Computed values

bare NiAl(110), surface Ni atom (bonded to H, 6 Al and 4 Ni; 0.2 Å below the adsorbate-free surface's top heavy atom; one of 2 alike) beside reacted HI (split into I (on Al and Ni) and H (on Ni)), coverage 1.08 per nm² / RPBE ΔSCF on r2SCAN+rVV10 geometries (remark: its lab check passed, but had no case like this; other products may be lower) / core-level Ni 2p3/2 binding energy (from the Fermi level, calibrated to one measured line) 852.79 eV / core-level Ni 2p3/2 binding-energy shift (relative to the substrate's own line) -0.08 eV